DFT results

compound, space group, case, theory, remark, magnetization M [Bohr magnetons per atom], experiment
Zr2VAl3, No. 166, +2.4% [0001] uniaxial strain, HSE12s, -, 0.30, -
K2ScRuO6, No. 38, -, DFT (PBEsol), "doubtful: the run may have ended in a false, metastable or unconverged electronic or spin state", 0.07, -
nickel(II) oxide, No. 166, "uniaxial ε_[1-100] = -3%, ε_⊥ = 0", mBEEF, -, 0.00, -
Mn2FePb, No. 123, -, hybrid DFT (HSE06), -, 2.92, -
AlCo2Ni, No. 123, -, DFT (r2SCAN), -, 0.78, -
MnGaGe, No. 129, -3.6% biaxial (100) strain at constant perpendicular cell length, DFT (PBEsol), -, 0.52, "unstrained MnGaGe (Cu2Sb type, P4/nmm): saturation moment per atom 0.553 μB"
Co2NiIn3, P4/mmm, -, DFT (r2SCAN), -, 0.33, -
HfIrCoIn, No. 44, -, rev-vdW-DF2, -, 0.26, -